Simulation summary

compound & space group & system & method & remark & result \\
\hline
TaWTi$_{2}$ & No. 216 & on the lattice of TaWMo2 & PW91 & - & calculated bandgap 0.00 eV \\
4H-Ag & - & started as P63/mmc & GGA-PBE & - & electronic DOS in a window of about ±0.2 eV centered on the Fermi energy 0.278 states/eV per atom \\
W2NbCN2 & P3m1 & - & optB86b-vdW & - & volume 10.6 Å^3/atom \\
In$_{2}$AlN$_{3}$ & No. 119 & - & LDA & - & average electron effective mass 0.10 m_0 \\
AlScIn$_{2}$N$_{4}$ & No. 160 & - & GGA-PBEsol & - & ε(0) 34.5 \\
MgNiSb & F-43m & on the lattice of MgPdSb & GGA-PBEsol & - & mean nearest-neighbour (NN) spacing 2.714 angstrom; average of the 8 shortest interatomic distances from the Ni site 2.714 angstrom \\
NiAl & No. 187 & on the lattice of AgAl & r²SCAN & - & net magnetic moment μ 0.00 Bohr magnetons per atom \\
tetragonal YC$_{2}$ & - & -3% uniaxial strain along [001], other dimensions held & PET-OMat-S (machine-learned potential) & without LO-TO splitting & highest-frequency Γ mode without LO–TO splitting 1693 cm-1 \\